Calculated properties

In3Al2PSb4 [R3m] by PET-MAD-S 1.6 (machine-learned potential) (remark: without LO-TO splitting) => highest phonon wavenumber at q = 0 (without LO–TO splitting) 352 cm^-1
NiPdGeSi [Pmn21] by SevenNet-0 (machine-learned potential) (remark: doubtful: it relaxed to a cell whose proportions differ from the given one's by over 8%; without LO-TO splitting) => highest phonon wavenumber at q = 0 (without LO–TO splitting) 371 cm^-1
MnFePtPd5 [Pmmm] by SevenNet-0 (machine-learned potential) (remark: without LO-TO splitting) => highest phonon wavenumber at q = 0 (without LO–TO splitting) 194 cm^-1
TaCuIrCo [Pmmm] by PET-OMat-S (machine-learned potential) (remark: without LO-TO splitting) => highest phonon wavenumber at q = 0 (without LO–TO splitting) 240 cm^-1
MoRu [P-6m2] by PET-MAD-S 1.6 (machine-learned potential) (remark: without LO-TO splitting) => highest phonon wavenumber at q = 0 (without LO–TO splitting) 148 cm^-1
SrCaRu2O6 [I-42m] by SevenNet-l3i5 (machine-learned potential) (remark: without LO-TO splitting) => highest phonon wavenumber at q = 0 (without LO–TO splitting) 560 cm^-1
Ta5NbN6 [Cm] by PET-OMat-S (machine-learned potential) (remark: without LO-TO splitting) => highest phonon wavenumber at q = 0 (without LO–TO splitting) 669 cm^-1
LaB6 [Pm-3m], cell parameters taken from EuB6 by PET-OMat-S (machine-learned potential) (remark: without LO-TO splitting) => highest phonon wavenumber at q = 0 (without LO–TO splitting) 1258 cm^-1 [lab value: unstrained LaB6 (Pm-3m): highest zone-centre phonon 1258 cm⁻¹ (single crystal, A1g mode, highest of the Raman-active modes, Raman scattering)]
FeSi-type OsSi, (111) biaxial strain, ε = -2% by GGA-PBEsol (remark: without LO-TO splitting) => highest phonon wavenumber at q = 0 (without LO–TO splitting) 494 cm^-1
Sn2Si3Ge5 [R3m] by GFN1-xTB (tight binding) (remark: without LO-TO splitting) => highest phonon wavenumber at q = 0 (without LO–TO splitting) 348 cm^-1
NaRbAu2 [Fm-3m] by PET-OMAD-S (machine-learned potential) (remark: without LO-TO splitting) => highest phonon wavenumber at q = 0 (without LO–TO splitting) 116 cm^-1
wurtzite MgTe [P63mc] by PBE+D3 (remark: without LO-TO splitting) => highest phonon wavenumber at q = 0 (without LO–TO splitting) 264 cm^-1
InGa3Se3S [P3m1] by PET-OMAD-S+D3(BJ) (machine-learned potential) (remark: without LO-TO splitting) => highest phonon wavenumber at q = 0 (without LO–TO splitting) 321 cm^-1
RuPdTi2Ge4 [Pm] by SevenNet-0 (machine-learned potential) (remark: without LO-TO splitting) => highest phonon wavenumber at q = 0 (without LO–TO splitting) 260 cm^-1
AgBaLaTeO6 [F-43m] by SevenNet-l3i5 (machine-learned potential) (remark: without LO-TO splitting) => highest phonon wavenumber at q = 0 (without LO–TO splitting) 662 cm^-1
SnGe2Se3 [P3m1] by GGA-PBEsol (remark: without LO-TO splitting) => highest phonon wavenumber at q = 0 (without LO–TO splitting) 189 cm^-1